| Crystal | Method | Remark | Neutral defect formation energy referenced to fcc Cu [eV] |
|---|---|---|---|
| Cu interstitial impurity inside a free-standing trigonal-prismatic (2H) MoTe$_2$ monolayer | rev-vdW-DF2 | not checked against measurements | 1.98 |